Computed values

Q: What does r²SCAN give for a regular In-O bond near the interface of amorphous Al2O3 on amorphous InGaZnO4 (3.3 Å into the amorphous InGaZnO4 from interface 2, total charge 0, reaction: In-O + H2 → In-H + H-O) (remark: one path at one site in one model; may include a change elsewhere in the stack; not checked against measurements)?
A: The forward barrier is 1.01 eV.

Task: estimate the HISS result for a 2Al+1Ga-backed N dangling-bond trap near Si3N4 on polar-face Al0.25Ga0.75N (0.8 Å into the Al0.25Ga0.75N from interface 2, the N face, (000-1), of Al0.25Ga0.75N against Si3N4, total charge 0, reaction: N-H + H′2 → N-H′ + HH′) (remark: one path at one site in one model; an end point may not be fully relaxed; more than one step, with one saddle converged; not checked against measurements).
Answer: forward barrier 1.12 eV

Q: What does RPBE give for a regular In-O bond near the interface of amorphous HfO2 on amorphous InGaZn4O7 (0.7 Å into the amorphous InGaZn4O7 from interface 2, total charge 0, reaction: among the atoms of In-O + HF, a step that breaks Ga-F, Zn-O, Zn-O, Zn-O, O-Hf, Hf-O, Hf-O and O-H and forms Zn-F, Zn-O, Zn-O, O-Hf, O-Hf, Hf-O, Hf-O and O-H) (remark: one path at one site in one model; a more direct path may be much lower; an end point may not be fully relaxed; may include a change elsewhere in the stack; more than one step, with one saddle converged; not checked against measurements)?
A: The forward barrier is 1.11 eV and the reverse barrier is 0.79 eV.

Q: What does RPBE give for a regular Al-O bond near the interface of Al2O3 on Al0.25Ga0.75N(0001) (1.6 Å into the amorphous Al2O3 from interface 1, the Ga face, (0001), of Al0.25Ga0.75N against Al2O3, total charge 0, reaction: among the atoms of Al-O + HF, a step that breaks O-Al, Al-F, O-H and Al-F and forms O-H, O-Al, Al-F and Al-F) (remark: one path at one site in one model; a more direct path may be much lower; not checked against measurements)?
A: The forward barrier is 2.45 eV and the reverse barrier is 0.20 eV.

Q: What does r²SCAN give for ordinary oxygen site in the vicinity of the interface of amorphous Al2O3 on amorphous In3GaZn2O8 (6.7 Å into the amorphous In3GaZn2O8 from interface 2, total charge +1, reaction: O-H → H on another O, sought towards the channel's middle) (remark: one path at one site in one model; not checked against measurements)?
A: The forward barrier is 0.16 eV, the reverse barrier is 0.20 eV and the reaction energy (final less initial state) is -0.04 eV.

Q: What does r²SCAN+rVV10 give for a regular Hf-O bond near the interface of orthorhombic Hf0.5Zr0.5O2(100) on amorphous SiO2 (0.2 Å into the orthorhombic Hf0.5Zr0.5O2 from interface 1, total charge 0, reaction: Hf-O + H2 → Hf-H + H-O) (remark: one path at one site in one model; not checked against measurements)?
A: The forward barrier is 2.44 eV, the reverse barrier is 1.91 eV and the reaction energy (final less initial state) is 0.54 eV.

Task: estimate the RPBE result for a Si dangling bond (backed by three Si, a centre of the Pb family) near the interface of Si2N2O on (001) silicon (0.8 Å into the Si from interface 1, total charge 0, reaction: Si-H + H2O → Si-OH + H2) (remark: one path at one site in one model; the bonds that change differ from those named; not checked against measurements).
Answer: forward barrier 1.93 eV, reverse barrier 2.14 eV and reaction energy (final less initial state) -0.22 eV

Task: estimate the HISS result for a near-interface Ge dangling bond with two O and one Ge back-bonds at GeO2 on Ge(001) (model 2) (1.1 Å into the amorphous GeO2 from interface 1, total charge 0, reaction: Ge• + HF → Ge-F + H) (remark: one path at one site in one model; a route with other bond changes is lower; an end point may not be fully relaxed; more than one step, with one saddle converged; the path dips below its start; not checked against measurements).
Answer: forward barrier 1.94 eV

Task: estimate the HISS result for regular Zn–O bond near the interface between amorphous InGa3Zn2O8 and amorphous Al2O3 on top of it (0.5 Å into the amorphous InGa3Zn2O8 from interface 2, total charge 0, reaction: among the atoms of Zn-O + H2O, a step that breaks O-Al, Al-O and O-H and forms In-O, O-Al and O-H) (remark: one path at one site in one model; a more direct path may be much lower; not checked against measurements).
Answer: forward barrier 0.54 eV and reverse barrier 0.25 eV

Q: What does HISS give for a •N≡Ga3 center near the interface of Al2O3 on GaN(0001) (1.1 Å into the GaN from interface 2, the N face, (000-1), of GaN against Al2O3, total charge +1, reaction: among the atoms of N-H + H on an anion, a step that breaks N-H, Al-O, Al-O, Al-O and O-H and forms N-H, Al-O, O-Al, Al-O and O-H) (remark: one path at one site in one model; a more direct path may be much lower; not checked against measurements)?
A: The forward barrier is 1.18 eV and the reverse barrier is 1.45 eV.

Task: estimate the r²SCAN result for vacant O site near the boundary between non-crystalline Al2O3 and non-crystalline InGaZn4O7 (6.7 Å into the amorphous InGaZn4O7 from interface 2, total charge +2, reaction: H in the O vacancy + H on a nearby anion → the vacancy + H2) (remark: one path at one site in one model; may include a change elsewhere in the stack; not checked against measurements).
Answer: forward barrier 1.56 eV, reverse barrier 0.75 eV and reaction energy (final less initial state) 0.82 eV

Q: What does HSE06 give for an O vacancy near the interface of SiO2 on Si(001) (model 2) (5.0 Å into the amorphous SiO2 from interface 1, total charge 0, reaction: Si-Si + H2O → Si-OH + H-Si) (remark: one path at one site in one model; may include a change elsewhere in the stack; not checked against measurements)?
A: The forward barrier is 1.33 eV, the reverse barrier is 3.02 eV and the reaction energy (final less initial state) is -1.70 eV.